DFT results

GW (G₀W₀@r²SCAN) predicts that Al₅AgSe₈ (space group #111) has a theoretical bandgap of 2.8 eV. DFT-HSE06 predicts that Mn₂Tl₃Br₈ (space group #12) has a theoretical bandgap of 0.0 eV. DFT-HSE06 predicts that NiRa₂Te₃O₁₂ (space group #166) has a theoretical bandgap of 2.8 eV. DFT-HSE06 predicts that C₂₆H₂₀N₂O₂S₄ (space group #2) has a theoretical bandgap of 1.5 eV. DFT-HSE06 predicts that Al₄HfC₄ (space group #164) has a theoretical bandgap of 0.0 eV. DFT-HSE06 gives gallium(III) oxide (space group #148) a theoretical bandgap of 4.6 eV. Experimentally, Ga2O3 (phase not stated) has a band gap of 4.8 eV (native surface oxide on Ga). DFT-r2SCAN gives Ga₄Ni₆Ca (space group #187) a theoretical bandgap of 0.0 eV. DFT-HSE06 predicts that Mg₂CaF₆ (space group #12) has a theoretical bandgap of 9.3 eV. DFT-r2SCAN predicts that La₂O (space group #123) has a theoretical bandgap of 0.0 eV. r²SCAN+rVV10 predicts that C₁₀H₁₂CoNO₇P (space group #2) has a theoretical bandgap of 1.0 eV. DFT-HSE06 gives V₅SbP₆O₂₄ (space group #1) a theoretical bandgap of 1.5 eV. GW (G₀W₀@r²SCAN) gives CdMgSi₂P₄ (space group #82) a theoretical bandgap of 2.3 eV. DFT-r2SCAN gives Ba3Zn10In (space group Immm) a theoretical bandgap of 0.0 eV. DFT-HSE06 predicts that Yb₂Cs₂AsP (space group #99) has a theoretical bandgap of 1.4 eV. r²SCAN+rVV10 predicts that C₁₁H₁₁N₃O₂ (space group #2) has a theoretical bandgap of 1.3 eV. DFT-HSE06 predicts that CuCoGaF6 (space group P-31c) has a theoretical bandgap of 2.2 eV. DFT-HSE06 gives MgCoRhGe (space group F-43m) a theoretical bandgap of 0.0 eV. DFT-HSE06 gives Nd₃Si₂O₈Cl (space group #15) (remark: 4f levels left out) a theoretical bandgap of 6.8 eV. DFT-HSE06 predicts that ZnK₆S₄ (space group #186) has a theoretical bandgap of 3.0 eV. DFT-HSE06 predicts that SnFeLi₄O₆ (space group #5) has a theoretical bandgap of 1.5 eV. DFT-r2SCAN gives Ca2Pt3Al9 (space group Cmcm) a theoretical bandgap of 0.0 eV. r²SCAN+U predicts that Ca3LaCr2Ti2O12 (space group P1) has a theoretical bandgap of 0.2 eV. DFT-r2SCAN gives Sc₆C₂Bi₃ (space group #139) a theoretical bandgap of 0.0 eV. r²SCAN+rVV10 gives Tl3UNp2Te6 (space group C2/m) a theoretical bandgap of 0.4 eV. DFT-HSE06 gives CaC₁₂ (space group #191) a theoretical bandgap of 0.0 eV. Experiment gives CaC12 (simple cubic) a band gap of 0 eV (a metal, no gap). DFT-r2SCAN predicts that Pd₃NiSc₄ (space group #123) has a theoretical bandgap of 0.0 eV. DFT-r2SCAN gives TcLi₂O₄ (space group #122) a theoretical bandgap of 0.2 eV. DFT-HSE06 predicts that LuAlO3 (space group P63/mmc) has a theoretical bandgap of 5.3 eV. DFT-HSE06 predicts that OsC4O4Cl2 (space group C2/c) has a theoretical bandgap of 4.2 eV. DFT-r2SCAN predicts that GaRu₂Y₆ (space group #71) has a theoretical bandgap of 0.0 eV. DFT-HSE06 gives InAuPt₂ (space group #47) a theoretical bandgap of 0.0 eV. r²SCAN+rVV10 predicts that C₁₆H₁₄N₄S₂ (space group #7) has a theoretical bandgap of 3.1 eV.